Computed values

Ga₂PdRh in P4/mmm was studied in r2SCAN, where its reflectance (450 nm) equals 46 %, its reflectance (550 nm) equals 44 %, its reflectance (633 nm) equals 45 % and its reflectance (650 nm) equals 47 %.
ZnMn₂ in I4/mmm was studied in r2SCAN, where its reflectance (450 nm) equals 46 %, its reflectance (550 nm) equals 54 %, its reflectance (633 nm) equals 54 % and its reflectance (650 nm) equals 55 %.
Within r2SCAN, SnInMgY in Pmmm is found to have a reflectance (450 nm) of 63 %, a reflectance (550 nm) of 63 %, a reflectance (633 nm) of 65 % and a reflectance (650 nm) of 66 %.
Au₂Ba₃As₄ in C2/m was studied in r²SCAN+rVV10, where its reflectance (450 nm) equals 39 %, its reflectance (550 nm) equals 38 %, its reflectance (633 nm) equals 37 % and its reflectance (650 nm) equals 38 %.
OsBa₂NaO₆ in Fm-3m was studied in r2SCAN, where its reflectance (450 nm) equals 29 %, its reflectance (550 nm) equals 24 %, its reflectance (633 nm) equals 20 % and its reflectance (650 nm) equals 19 %.
Within r2SCAN, Sc₃Y₂S₄ in P-3m1 is found to have a reflectance (450 nm) of 33 %, a reflectance (550 nm) of 50 %, a reflectance (633 nm) of 60 % and a reflectance (650 nm) of 61 %.
GaZn₂Sc in P4/mmm was studied in r2SCAN, where its reflectance (450 nm) equals 60 %, its reflectance (550 nm) equals 55 %, its reflectance (633 nm) equals 52 % and its reflectance (650 nm) equals 51 %.
Within r2SCAN, Rh4Sn3P in Pm is found to have a reflectance (450 nm) of 46 %, a reflectance (550 nm) of 51 %, a reflectance (633 nm) of 52 % and a reflectance (650 nm) of 52 %.
Within r2SCAN, FeCo4Ir in P4/mmm is found to have a reflectance (450 nm) of 54 %, a reflectance (550 nm) of 50 %, a reflectance (633 nm) of 58 % and a reflectance (650 nm) of 61 %.
Within r²SCAN+rVV10, Mo₂WTe₂Se₂S₂ in P3m1 is found to have a reflectance (450 nm) of 42 %, a reflectance (550 nm) of 40 %, a reflectance (633 nm) of 39 % and a reflectance (650 nm) of 40 %.
Within r2SCAN, Rh₃UB in Pm-3m is found to have a reflectance (450 nm) of 52 %, a reflectance (550 nm) of 47 %, a reflectance (633 nm) of 53 % and a reflectance (650 nm) of 54 %.
PaO₂ in Fm-3m was studied in r2SCAN, where its reflectance (450 nm) equals 4 %, its reflectance (550 nm) equals 33 %, its reflectance (633 nm) equals 30 % and its reflectance (650 nm) equals 49 %.